Computed values

When a 2D slab of Sc₄C₂F₃ in #164 (layer number N = 1) is calculated with BEEF-vdW, the work function is 4.38 eV.

We ran HSE on the (112̄0) Nb₄AlSiC₂ surface in #187 (t_film = 4.7 Å) and found that its work function is 3.84 eV.

We ran LDA+U on the (100) UCuPO surface in #129 (t_film = 5.6 Å) and found that its work function is 4.18 eV.

When the (100) Ta₅Ru surface in #12 (t_film = 14.5 Å) is calculated with GGA-PBEsol, the work function is 4.13 eV.

When the (001) IrNi surface in #141 (t_film = 5.6 Å) is calculated with MS-B86bl, the work function is 5.28 eV.

We ran GGA-PBEsol on an iron dopant on a molybdenum site (site 2 of 2) in a sheet of Nb₂WMo₂S₁₀ (1 in every 4 substituted) and found that its work function is 5.84 eV.

We ran HISS on the (100) CoPtNi₂ surface in #119 (t_film = 3.6 Å) (remark: doubtful: the cells may be in different spin or electronic states, so their differences needn't come from the stated change) and found that its work function is 4.70 eV.

We ran r²SCAN on the (101) Sc₃ZrPd₂ surface in #123 (t_film = 12.6 Å) and found that its work function is 3.79 eV.

We ran HSE on the (010) PtPdTeSe₃ surface in #7 (t_film = 6.0 Å) and found that its work function is 4.71 eV.

We ran r²SCAN on the (001) Ca₃InGa surface in #63 (t_film = 7.9 Å) and found that its work function is 3.22 eV.

When the (0001) Pd₂AuSn₄ surface in #166 (t_film = 9.2 Å) is calculated with GGA-PBEsol, the work function is 4.08 eV.

We ran SOGGA on the (101̄0) SrZn₂ surface in #194 (t_film = 15.0 Å) and found that its work function is 2.42 eV.

When the (101̄1) nickel surface in #166 (t_film = 10.5 Å) is calculated with r²SCAN, the work function is 4.75 eV. In experiments on Ni (Fm-3m), the work function is 4.9 eV (photoelectric).

When a thin film exposing the (100) face of PdNiP (thickness ≈ 14 Å, indices referred to the ordered cell, Co substituted for the outermost Ni) is calculated with GGA-PBEsol, the work function is 5.08 eV.

We ran rev-vdW-DF2 on a (100) film of SrAg2GaS4 (about 10 Å thick (on the ordered crystal's own axes), with Te for the outermost S) and found that its work function is 5.64 eV.

We ran HSE03+SOC on the (110) Sr₂MgAg surface in #123 (t_film = 5.5 Å) and found that its work function is 2.45 eV.